Computed values

ordered Hg0.4Zn0.6Se0.2Te0.8(11-20) (space group R3m, No. 160), 6.5 Å film | DFT-HSE06 | ionisation energy: 5.68 eV
NaCd4P3(11-20) (space group R-3m, No. 166), 4.3 Å film | DFT-r2SCAN | ionisation energy: 3.68 eV
Fr2ScAgCl6 (space group Fm-3m), (110) surface, 14.7 Å film | DFT-HSE06 | ionisation energy: 7.71 eV
ordered In0.5Ga0.5S (space group Cm, No. 8), 2D slab, 1 layer | HSE03 (remark: doubtful) | ionisation energy: 5.93 eV
BaOsCoO6(11-20) (space group P312, No. 149), 5.1 Å film | DFT-PBEsol | ionisation energy: 5.52 eV
InGa2As2Sb(1 0 0) (space group Imm2, No. 44), 8.4 Å film | PBEsol+D3(BJ) | ionisation energy: 4.74 eV
Cs2RbMnO4(1 0 0) (space group Imm2, No. 44), 9.4 Å film | DFT-PBEsol | ionisation energy: 2.66 eV
RbMgRhCl6(11-20) (space group P312, No. 149), 12.5 Å film | DFT (LDA) | ionisation energy: 6.65 eV
CsGaH4(1 0 0) (space group Pnma, No. 62), 4.9 Å film | vdW-DF-cx | ionisation energy: 6.17 eV
SnS2, S-site Sb in a sheet, 1 in 24 | HSEsol (remark: doubtful) | ionisation energy: 6.44 eV
LaCoN3(1 0 0) (space group P-1, No. 2), 16.2 Å film | DFT-r2SCAN | ionisation energy: 2.84 eV
Rb2LiAlH6 (space group Fm-3m), (110) surface, 8.4 Å film | r2SCAN+D4+SOC | ionisation energy: 4.48 eV
Bi2Sb2S3Te3 (space group Pm), sheet, 2 layers | DFT (LDA) | ionisation energy: 5.37 eV
RbHoS2(11-20) (space group R-3m, No. 166), 4.0 Å film | DFT-r2SCAN (remark: not the ground state) | ionisation energy: 5.39 eV
ordered Mg0.5Hg0.25Zn0.25S(1 0 0) (space group I-42m, No. 121), 5.7 Å film | DFT-r2SCAN | ionisation energy: 6.15 eV
Cs3AgF4(1 0 0) (space group Immm, No. 71), 6.0 Å film | WC | ionisation energy: 2.62 eV
SnAu2F8, 2D slab | DFT-HSE06 | ionisation energy: 10.36 eV
BiInSb2Te6 (space group Pm, No. 6), 2D slab, 2 layers | rev-vdW-DF2 (remark: doubtful) | ionisation energy: 5.11 eV
ordered Mg0.8Cd0.2Te(11-20) (space group R3m, No. 160), 6.8 Å film | DFT-PBEsol | ionisation energy: 5.59 eV
In4AlN3P2 (space group R3m), (11-20) surface, 3.7 Å film | DFT-r2SCAN | ionisation energy: 5.35 eV
HfZrN2O(1 0 0) (space group I4mm, No. 107), 4.0 Å film | r2SCAN+SOC | ionisation energy: 5.15 eV
Ba2CaB2S6 (space group C2/m), (100) surface, 9.9 Å film | MS-PBEl | ionisation energy: 4.32 eV
AgSbS(1 0 0) (space group Pnma, No. 62), 18.5 Å film | mBEEF | ionisation energy: 5.01 eV
BaBi2O4 (space group C2/m, No. 12), 2D slab, 1 layer | HISS+SOC | ionisation energy: 5.96 eV
MgCdZnSe3(11-20) (space group P3m1, No. 156), 4.2 Å film | DFT-HSE06 | ionisation energy: 6.58 eV
PtSe2 (space group R-3m), sheet, 1 layer | r2SCAN+D3(BJ) | ionisation energy: 5.93 eV
SrSiO3(0 1 0) (space group Pna2_1, No. 33), 5.6 Å film | DFT-PBEsol | ionisation energy: 5.33 eV
NaGaO2, (010)-oriented film, about 7 Å thick, with Ag for the outermost Na | HISS | ionisation energy: 7.40 eV
GaAl2PSb2(1 0 0) (space group Imm2, No. 44), 10.5 Å film | vdW-DF2 | ionisation energy: 5.10 eV
Hf2S3Se (space group P21/m), sheet, 3 layers | r2SCAN+D3(BJ) | ionisation energy: 6.33 eV
K2MnHgCl6(1 1 0) (space group P-1, No. 2), 7.2 Å film | DFT-r2SCAN (remark: not the ground state) | ionisation energy: 6.43 eV
Sn3TeSe8 (space group R-3m, No. 166), 2D slab, 2 layers | HSE06+D3(BJ) (remark: doubtful: this k-mesh is coarse for a metal) | ionisation energy: 5.93 eV